DFT results

amorphous In-Ga-Zn-O (In:Ga:Zn = 1:3:2), In atom (bonded to 5 O; 3.31 Å from the defect) at an O vacancy holding two H (charge +2; as one H on metal and a hydroxyl; the missing O was bonded to 2 In, 1 Ga and 1 Zn; nearest metals Ga at 1.7 Å, In at 2.2 Å, Zn at 2.6 Å, In at 2.7 Å and Ga at 3.7 Å) / HSE06 on r2SCAN geometries (remark: such values missed their lab check, which had only other elements; a learned potential made the glass; the sign means little, as η is near 1) / quadrupole coupling constant C_Q of ¹¹⁵In: 216 MHz
amorphous In-Ga-Zn-O (In:Ga:Zn = 3:1:1), In atom (with a share of the trapped electrons; neighbours O at 2.21, 2.27, 2.40 and 2.50 Å; nearest metal Zn at 2.63 Å; 2.54 Å from the defect) at interstitial H (charge -1; as a hydroxyl; nearest metals In at 2.5 Å, Zn at 2.7 Å, In at 2.7 Å, In at 2.8 Å and Zn at 3.1 Å) / LAK on r2SCAN geometries (remark: such values missed their lab check, which had only other elements; a learned potential made the glass; it may ionize in a larger cell; metals trap two of the electrons, and in HSE06 such forms are almost never as stable as charge +1) / quadrupole coupling constant C_Q of ¹¹⁵In: -347 MHz / EFG tensor asymmetry: 0.49
InGaZnO₄ with an amorphous structure, In atom (bonded to 6 O; 3.95 Å from the defect) at an O vacancy (charge +2; the missing O was bonded to 1 In, 1 Ga and 1 Zn; nearest metals In at 2.1 Å, Zn at 2.2 Å, Ga at 2.4 Å, Zn at 2.9 Å and Zn at 3.0 Å) / HSE06 on r2SCAN geometries (remark: such values missed their lab check, which had only other elements; a learned potential made the glass) / quadrupole coupling constant C_Q of ¹¹⁵In: 332 MHz
amorphous In-Zn oxide (In:Zn = 1:3), In atom (bonded to 5 O; 3.84 Å from the defect) at an O vacancy (charge 0; the missing O was bonded to 2 In and 2 Zn; nearest metals In at 1.7 Å, Zn at 2.3 Å, In at 2.5 Å, Zn at 2.6 Å and Zn at 3.1 Å) / HSE06 on r2SCAN geometries (remark: such values missed their lab check, which had only other elements; a learned potential made the glass; it may ionize in a larger cell; includes a lasting rearrangement of the glass) / quadrupole coupling constant C_Q of ¹¹⁵In: 243 MHz